{"formula": "MgZnSn", "sg": "F-43m", "xc": "r²SCAN", "average volume per atom [Å^3/atom]": 21.6}